At the HSE06 level, the (110) surface of Cu2MgSnTe4 (I-4) (ending in Te over CuSn, from the bulk band edges) shows a valence band maximum below the vacuum level of 5.2 eV.
At the HSE06 level, the HgCd<sub>2</sub>Te<sub>3</sub> (101) surface (Cc) (HgCd<sub>2</sub>Te<sub>3</sub> termination above HgCd<sub>2</sub>Te<sub>3</sub>, from the bulk band edges) shows a valence band maximum below the vacuum level of 5.6 eV.
According to r2SCAN+rVV10, the AgIn<sub>5</sub>Te<sub>8</sub> (001) surface (P-42m) (half a plane of Ag termination above 2 Te, from the bulk band edges) has a valence band maximum below the vacuum level of 5.2 eV.
According to r2SCAN+rVV10, the ordered AgAlTe<sub>1.5</sub>Se<sub>0.5</sub> (110) surface (C2) (Te termination above Al, Te and Al, from the bulk band edges) has a valence band maximum below the vacuum level of 5.6 eV.
At the r2SCAN level, the (110) surface of Ga7AlP8 (F-43m) (ending in Ga4P4 over Ga3AlP4, from the bulk band edges) shows a valence band maximum below the vacuum level of 5.6 eV.
According to r2SCAN, the Cu<sub>3</sub>GaAl<sub>2</sub>Se<sub>6</sub> (111) surface (C2) (3 Se termination above Ga<sub>2</sub>Al, 3 Se and 3 Al, from the bulk band edges) has a valence band maximum below the vacuum level of 5.3 eV.
According to r2SCAN, the Sr<sub>2</sub>Cu<sub>2</sub>CoO<sub>2</sub>Se<sub>2</sub> (103) surface (I4/mmm) (SrCu termination above OSe<sub>2</sub>, from the bulk band edges) has a valence band maximum below the vacuum level of 3.2 eV.
At the HSE06 level, the La(CN<sub>2</sub>)F (100) surface (Cmcm) (La(CN2)F termination above La(CN2)F, from the bulk band edges) shows a valence band maximum below the vacuum level of 5.4 eV.
At the r2SCAN level, the Sm<sub>2</sub>O<sub>2</sub>Se (0001) surface (P-3m1) (O termination above Sm, from the bulk band edges) (remark: 4f levels left out) shows a valence band maximum below the vacuum level of 4.7 eV.
According to HSE06, the ordered Hg<sub>0.25</sub>Zn<sub>0.75</sub>S (100) surface (Pmn2<sub>1</sub>) (HgZnS<sub>2</sub> termination above S, from the bulk band edges) has a valence band maximum below the vacuum level of 6.4 eV.
At the r2SCAN level, the BaY<sub>2</sub>Si<sub>2</sub>O<sub>7</sub>F<sub>2</sub> (001) surface (P-1) (Y termination above F, from the bulk band edges) shows a valence band maximum below the vacuum level of 6.2 eV.
According to r2SCAN, the MgZn<sub>2</sub>O<sub>3</sub> (100) surface (Imm2) (MgZn<sub>2</sub>O<sub>3</sub> termination above MgZn<sub>2</sub>O<sub>3</sub>, from the bulk band edges) has a valence band maximum below the vacuum level of 5.9 eV.
According to HSE06, the (10-1) surface of Ca2CrNbO6 (P21/c) (ending in 2 O over O, from the bulk band edges) has a valence band maximum below the vacuum level of 6.3 eV.
According to r2SCAN, the (110) surface of Ag2CdSiSeS3 (Cm) (ending in half a plane of Cd over Se, from the bulk band edges) has a valence band maximum below the vacuum level of 5.3 eV.
According to HSE06, the NbVF<sub>6</sub> (110) surface (P-1) (F termination above F and F, from the bulk band edges) has a valence band maximum below the vacuum level of 5.5 eV.
According to HSE06, the BaMgCoF<sub>6</sub> (111) surface (C2/c) (F termination above F and Mg, from the bulk band edges) has a valence band maximum below the vacuum level of 6.8 eV.
At the r2SCAN+rVV10 level, the ordered CdTe<sub>0.25</sub>Se<sub>0.75</sub> (11-20) surface (R3m) (Cd<sub>4</sub>TeSe<sub>3</sub> termination above Cd<sub>4</sub>TeSe<sub>3</sub>, from the bulk band edges) shows a valence band maximum below the vacuum level of 5.4 eV.
At the HSE06 level, the (010) facet of potassium metaarsenate (KAsO<sub>3</sub>) (P2<sub>1</sub>2<sub>1</sub>2<sub>1</sub>) (O termination above O, from the bulk band edges) shows a valence band maximum below the vacuum level of 9.1 eV.
At the r2SCAN level, the (01-12) facet of barium hexafluoridoplatinate(IV) (BaPtF<sub>6</sub>) (R-3m) (F termination above 2 F, from the bulk band edges) shows a valence band maximum below the vacuum level of 8.1 eV.
At the HSE06 level, the β-sodium azide (01-12) surface (N termination above NaN, from the bulk band edges) shows a valence band maximum below the vacuum level of 6.0 eV.
According to HSE06, the (100) surface of Ba2CePtO6 (Fm-3m) (ending in CePtO4 over O, from the bulk band edges) has a valence band maximum below the vacuum level of 5.3 eV.
According to HSE06, the (10-14) surface of ZnSnF6 (R-3) (ending in half a plane of F over half a plane of F and ZnSnF2, from the bulk band edges) has a valence band maximum below the vacuum level of 12.1 eV.
According to r2SCAN, the (010) facet of lanthanum(III) tungstate (La<sub>2</sub>W<sub>3</sub>O<sub>12</sub>) (C2/c) (4 O termination above 2 O, from the bulk band edges) has a valence band maximum below the vacuum level of 7.8 eV.
According to HSE06, the (110) surface of Ag2AlAsSe4 (I-4) (ending in AgAlSe2 over Se, from the bulk band edges) has a valence band maximum below the vacuum level of 5.5 eV.
According to r2SCAN+rVV10, the (11-1) surface of AgAlTeS (Cc) (ending in Ag over S, from the bulk band edges) has a valence band maximum below the vacuum level of 5.7 eV.
At the r2SCAN level, the CuZn<sub>2</sub>AlS<sub>4</sub> (110) surface (I-42m) (CuAlS<sub>2</sub> termination above Zn<sub>2</sub>S<sub>2</sub>, from the bulk band edges) shows a valence band maximum below the vacuum level of 5.6 eV.
According to HSE06, the RbBaPS<sub>4</sub> (100) surface (Pnma) (RbS<sub>2</sub> termination above Ba, from the bulk band edges) has a valence band maximum below the vacuum level of 5.3 eV.
At the r2SCAN level, the (1-21) surface of Cu2Mg7O9 (P-1) (ending in 2 O over Cu2Mg7O5, from the bulk band edges) shows a valence band maximum below the vacuum level of 4.4 eV.
According to HSE06, the (001) surface of K4P2S6·4H2O (P21/c) (ending in O (out of SO) over S (out of SO) and 2 H, from the bulk band edges) has a valence band maximum below the vacuum level of 5.6 eV.
At the r2SCAN+rVV10 level, the (010) facet of indium(II) selenide (InSe) (Pnnm) (Se termination above In, from the bulk band edges) shows a valence band maximum below the vacuum level of 6.1 eV.
According to r2SCAN, the monoclinic scandium oxide fluoride (100) surface (F termination above Sc, from the bulk band edges) has a valence band maximum below the vacuum level of 7.9 eV.
At the HSE06 level, the Sr<sub>3</sub>AlHO<sub>4</sub> (101) surface (I4/mcm) (half a plane of HO<sub>2</sub> termination above Sr, O, SrAl, O, Sr, HO<sub>2</sub> and Sr, from the bulk band edges) shows a valence band maximum below the vacuum level of 5.9 eV.